Simulation summary

| Formula | Space group | Theory | Remark | Formation energy [eV/atom] |
|---|---|---|---|---|
| ordered Cd₀.₆Hg₀.₄S₀.₈Se₀.₂ | R3m | DFT-PBEsol | - | -0.45 |
| AgO₄SbZn | I-4 | RPA@r²SCAN | - | -1.12 |
| Li2GaAlSe4 | I-42m | rMS-RPBEl | - | -0.97 |
| AsIn₅N₂P₂ | R3m | optB88-vdW | doubtful: it includes the strain energy of another functional's geometry | 0.03 |
| Cd₃STe₂ | P6₃mc | DFT-PBEsol | - | -0.43 |
| BrCl₂Na | R-3m | DFT-PBEsol | - | -0.90 |
| In2Al2NAs3 | P3m1 | DFT (LDA) | - | -0.26 |
| BaLaO₆Zr₂ | P4/mmm | DFT-PBEsol | - | -3.28 |
| LiBeP | P-6m2 | DFT-HSE06 | doubtful: it includes the strain energy of another functional's geometry | -0.55 |
| Ca3SeC3 | P-6m2 | DFT-r2SCAN | - | -0.81 |
| In5NP3As | Imm2 | r²SCAN+D3(BJ) | - | -0.23 |
| Hg₃PbS₅Zn | R3m | DFT-PBEsol | - | -0.31 |
| PbSe₂Sn | P4/nmm | PET-MAD-S 1.6 (machine-learned potential) | - | -0.55 |
| Ag₅PdSn₂ | I4/mmm | rSCAN | doubtful: it includes the strain energy of another functional's geometry | -0.05 |
| SrGeP2O8 | C2/m | DFT-HSE06 | - | -2.51 |
| AlCoIrTi | F-43m | DFT-HSE06 | - | -1.05 |